LuCuS2 (P3m1, #156), (20-21) slab, outermost layer S, subsurface Lu, from the bulk band edges / r²SCAN / IP: 5.23 eV
Ag2HgGeS4 (I-42m), (101) surface, ending in half a plane of Hg over S, from the bulk band edges / r²SCAN / IP: 5.56 eV
Rb2Cu2TiS4 (P42/mcm, #132), (101) slab, outermost layer S, subsurface S, from the bulk band edges / HSE06 / IP: 5.22 eV
Zn3(BO3)2 (P-1, #2), (110) slab, outermost layer ZnO, subsurface ZnO2, from the bulk band edges / r²SCAN / IP: 7.07 eV
SrS (Pm-3m), (111) surface, ending in half a plane of Sr over S, from the bulk band edges / HSE06 / IP: 4.07 eV
ferruccite (NaBF4) (Cmcm, #63), (010) slab, outermost layer 2 F, subsurface NaB, from the bulk band edges / r²SCAN / IP: 9.91 eV
Ag2SnTeS2 (Cmc21, #36), (100) slab, outermost layer Ag, subsurface S, from the bulk band edges / r2SCAN+rVV10 / IP: 5.32 eV
GdTa3O9 (C2/m, #12), (201) slab, outermost layer Gd, subsurface 2 O, from the bulk band edges / r²SCAN / IP: 6.40 eV
Ba5Bi3 (P63/mcm, #193), (10-11) slab, outermost layer Bi, subsurface a half-occupied layer of Ba and Ba, from the bulk band edges / HSE06 / IP: 3.12 eV
Mg2PdO4 (Cmmm, #65), (010) slab, outermost layer PdO2, subsurface O, from the bulk band edges / r²SCAN / IP: 7.00 eV
C40 MoSi2, (10-10) slab, outermost layer Mo, subsurface 2 Si, from the bulk band edges / r²SCAN / IP: 3.49 eV
Ca5P8 (C2/m, #12), (10-1) slab, outermost layer P, subsurface P and Ca5P4, from the bulk band edges / HSE06 / IP: 4.72 eV
rocksalt PbTe, (111) slab, outermost layer a half-occupied layer of Pb, subsurface Te, from the bulk band edges / r2SCAN+rVV10 / IP: 4.27 eV; vs measured: PbTe (Fm-3m): ionisation energy 5 eV (sum of gap and electron affinity)
PbZrO3 (Pbam), (001) surface, ending in Pb2O2 over 2 O, from the bulk band edges / HSE06 / IP: 5.16 eV
ScFe2Si2 (Pbcm, #57), (110) slab, outermost layer Si, subsurface Fe, from the bulk band edges / r²SCAN / IP: 3.76 eV
Mg3Nb6O11 (P-3m1, #164), (10-10) slab, outermost layer a half-occupied layer of O, subsurface MgO, from the bulk band edges / r²SCAN / IP: 3.96 eV
Al4Sb3As (P-43m, #215), (210) slab, outermost layer Al, subsurface SbAs, from the bulk band edges / HSE06 / IP: 5.11 eV
Ca2Ti3O8 (C2/m, #12), (110) slab, outermost layer O, subsurface O and CaTi, from the bulk band edges / HSE06 / IP: 7.15 eV
Al2AsP (P-4m2, #115), (100) slab, outermost layer AlP, subsurface AlAs, from the bulk band edges / r²SCAN / IP: 5.68 eV
La2Bi4O9 (C2, #5), (201) slab, outermost layer O, subsurface Bi and O, from the bulk band edges / r²SCAN / IP: 5.13 eV
Sr2GeO4 (Fddd, #70), (001) slab, outermost layer 2 O, subsurface Sr2Ge, from the bulk band edges / r²SCAN / IP: 6.46 eV
SrMgGe (Pnma, #62), (100) slab, outermost layer Sr, subsurface Mg, from the bulk band edges / HSE06 / IP: 1.92 eV
monoclinic Ba2MgSi2O7, (001) slab, outermost layer Ba, subsurface O, from the bulk band edges / r²SCAN / IP: 6.39 eV
Mg4Te3S (Pmn21, #31), (010) slab, outermost layer Mg, subsurface Te, from the bulk band edges / HSE06 / IP: 6.39 eV
Ag2InGaTe2Se2 (C2, #5), (110) slab, outermost layer Se, subsurface Ga, from the bulk band edges / r2SCAN+rVV10 / IP: 5.53 eV
high-temperature Ba3Y(BO3)3, (10-11) slab, outermost layer a half-occupied layer of YO2, subsurface 2 O, from the bulk band edges / r²SCAN / IP: 6.07 eV
double perovskite Ba2MnWO6, (111) slab, outermost layer a half-occupied layer of Mn, subsurface BaO3, from the bulk band edges / HSE06 / IP: 4.10 eV
C4H6O7Sr (P21, #4), (10-1) slab, outermost layer H (out of CH), subsurface 2 O, H, H, O, C, C (out of CH) and H, from the bulk band edges / HSE06 / IP: 8.15 eV
AgCoF3 (R-3c), (11-20) surface, ending in 2 F over F, from the bulk band edges / r2SCAN+U / IP: 6.52 eV
Cu2MgSiTe3S (Cm, #8), (11-1) slab, outermost layer Te, subsurface Si, from the bulk band edges / HSE06 / IP: 5.66 eV
Mn3(PO4)2 (P21/c), (10-2) surface, ending in O over MnO, from the bulk band edges / HSE06 / IP: 7.24 eV
SeO2 (P42/mbc, #135), (110) slab, outermost layer a half-occupied layer of O, subsurface a half-occupied layer of Se, a half-occupied layer of O, a half-occupied layer of Se, 2 O, a half-occupied layer of O and Se, from the bulk band edges / r2SCAN+rVV10 / IP: 8.50 eV